DFT results

Bi3GaAl2Mo2Se13 [P312] was studied in HSE06+D3, where its calculated band gap equals 0.86 eV.